We ran DFT-PBEsol on rhombohedral MgNi₂IrO₆ (No. 146) and found that its electronic DOS in a window of about ±0.4 eV centered on the Fermi energy is 0.561 states/eV per atom, its spin polarization around the Fermi energy is 21.27 % and its largest local spin magnetic moment μ_spin is 0.671 Bohr magnetons. We ran DFT (LDA) on C substituting for N in Sr3IrN3 (P63/m) (1 in 12) and found that its electronic DOS in a window of about ±0.4 eV centered on the Fermi energy is 0.604 states/eV per atom. When a neutral Va_Ni center in hexagonal TiNiC (No. 189) (27-atom cell) is calculated with HLE17 (remark: doubtful: the average over energy may be far from the value at the Fermi level itself, and can even change the other way), the electronic DOS in a window of about ±0.4 eV centered on the Fermi energy is 0.468 states/eV per atom. When rhombohedral CdSn₃Se₄ (No. 166) is calculated with PET-OMAD-S (machine-learned potential), the elastic modulus C44 is 29.28 GPa, the Poisson's ratio (Voigt–Reuss–Hill average) is 0.340, the v_L (polycrystal) is 3.587 km/s, the v_t (polycrystal) is 1.765 km/s and the Debye temperature Θ_D from the average sound velocity is 201.0 K. We ran r2SCAN+rVV10 on a neutral Va_Ge center in tetragonal FeNi₆Ge (No. 123) (32-atom cell) and found that its electronic DOS in a window of about ±0.4 eV centered on the Fermi energy is 0.583 states/eV per atom, its spin polarization around the Fermi energy is -46.93 %, its net magnetic moment of the simulation cell (spin only) is 26.23 Bohr magnetons and its largest local spin magnetic moment μ_spin is 3.227 Bohr magnetons. When a (311) slab of β1-Ni₃Si (5.2 Å film) is calculated with r2SCAN+rVV10, the electronic DOS in a window of about ±0.2 eV centered on the Fermi energy is 0.831 states/eV per atom. We ran DFT-r2SCAN on a neutral Va_Si center (site 2 of 3) in tetragonal La₂Ni₃AgSi₄ (No. 115) (30-atom cell, from the pure elements) and found that its defect formation energy is 2.3 eV. We ran optB88-vdW on a neutral Zr vacancy in Zr2AgZn6 (P6/mmm) (27-atom cell, from the pure elements) (remark: doubtful: it includes the strain energy of another functional's geometry) and found that its defect formation energy is 2.7 eV.